Simulation summary

Within PBEsol (partly with r2SCAN force constants) + T-matrix and Boltzmann transport, Pb substituting for Si in 4H-SiC (polytype 4H, site Si_h, defect charge q = 0, defect conc. 1E20/cm3, directional avg.) (remark: the same calculation in r2SCAN missed its lab check; from a small supercell, whose images affect the defect strongly) is found to have a κph at 300 K for a 20 nm phonon-boundary scattering length of 25.6 W/mK, a κph at 300 K for a 100 nm phonon-boundary scattering length of 55.1 W/mK and a κph at 300 K for a 1000 nm phonon-boundary scattering length of 84.1 W/mK.